Calculated properties

We ran r2SCAN+rVV10 on one Ar atom in GeSe glass (most stable site in a single supercell, center 3.36 Å from the nearest unperturbed host atom, shortest guest–host distance d(Ar–Se) = 3.46 Å, static) (remark: a learned potential made the glass) and found that its highest harmonic frequency from the guest-only partial Hessian is 90 cm⁻¹, its 2nd highest guest harmonic frequency in the frozen-host approximation is 70 cm⁻¹ and its rigid-host harmonic frequency ω of guest mode 3 (in descending order of frequency) is 30 cm⁻¹. When one Ar atom in MgAl2O4 glass (at one cell's bottleneck, in a ring of 3 Al, 3 Mg and 6 O atoms, centred 1.5 Å from the nearest atom of the undisturbed glass, closest contact Ar to Mg 2.57 Å, at the transition state) is calculated with r2SCAN+rVV10 (remark: a learned potential made the glass; bonds of the glass change), the highest harmonic frequency from the guest-only partial Hessian is 230 cm⁻¹ and the 2nd highest guest harmonic frequency in the frozen-host approximation is 180 cm⁻¹.